Computed values

| formula | space group | system | measured | method | remark | result |
|---|---|---|---|---|---|---|
| orthorhombic tantalum(V) oxide | Cmmm | Ce_Ta center, substituted fraction x = 1/12 | - | optB88-vdW | doubtful: it includes the strain energy of another functional's geometry | substitution energy E_sub 1.80 eV |
| rhombohedral La6Rh2CoPt | R3 | Pd_Rh center (next to 1 Co and 6 La), substituted fraction x = 1/8 | - | HSE12s | - | average DOS within approximately ±0.4 eV of the Fermi level 0.619 states/eV per atom |
| (001) orthorhombic Ca3CrN3 surface | Cmcm | 12.5 Å thick film | - | r2SCAN+rVV10 | doubtful: the cells may be in different spin or electronic states, so their differences needn't come from the stated change | net spin moment 0.03 μB per atom |
| TiTaNb6 | Amm2 | neutral Ta vacancy, 32-atom cell, from the pure elements | - | r2SCAN+SOC | doubtful: it includes the strain energy of another functional's geometry | E_f 2.53 eV |
| (100) tetragonal TiMn2Ga5 surface | I4/mmm | 3.8 Å thick film | - | GGA-PBEsol | - | surface energy per unit area 1.70 J m⁻² |
| (0001) rhombohedral elemental iron surface | R-3m | 19.3 Å thick film | bulk Fe (Im-3m): band gap = 0 eV (a metal, no gap) | HSE | - | calculated electronic band gap 0.00 eV |
| PtGeSb | P21/c | (001) surface, 5.8 Å film | - | PET-OMat-S (machine-learned potential) | - | surface energy per unit area 0.60 J m⁻² |
| orthorhombic In4Ga2PAs5 | Pmm2 | neutral V_In center (site 3 of 4), 24-site supercell | - | r²SCAN | - | average outward breathing displacement of the defect's nearest neighbours -0.181 Å; largest host-atom relaxation distance 0.239 Å |
| L12 TiIr3 | Pm-3m | Pt_Ti center, substituted fraction x = 1/8 | - | r2SCAN+rVV10 | - | average DOS within approximately ±0.4 eV of the Fermi level 0.699 states/eV per atom |
| monoclinic ordered Ta1.5Nb1.5S4 | Pm | - | - | r²SCAN | - | volume 19.3 A^3/atom |
| HfSTe | - | Br_S center in a sheet, with 12.5% bromine | - | r²SCAN | - | average DOS within approximately ±0.4 eV of the Fermi level 0.270 states/eV per atom |
| cubic Mg6CrS8 | Fm-3m | neutral O_i center, 30-atom host supercell, chemical potentials taken from the elemental phases | - | r²SCAN | - | E_f -0.99 eV |